DFT results

1. AuAgSe4 in #13: HSE06 calculated minimum direct band gap 1.329 eV, hole effective mass mh* harmonically averaged over directions 0.394 m_0
2. CdTi2C in #160: HSE06 lowest zone-center optical phonon frequency (negative if imaginary) 84.42 1/cm
3. Ta2NbAl9 in #69: optB88-vdW atomic volume 16.0 Å³ per atom
4. TiPSe in Immm: r2SCAN+SOC formation energy from the elements -1.06 eV per atom